DFT results

aqueous [Co(CH2N5)2(OH)(H2O)]⁻, tetrahedral, quartet, ligand bound by 2 ring N; ligand, in any protonation state: 5-aminotetrazolate by B3LYP-D4/C-PCM with 12 explicit outer waters → average Co–N bond distance to the ligand ring 2.024 Å, mean Co–O(hydroxido) bond length 1.931 Å, average cobalt–water bond length 2.028 Å, n_HB donated to outer-shell waters 5, count of accepted hydrogen bonds from outer-sphere water 8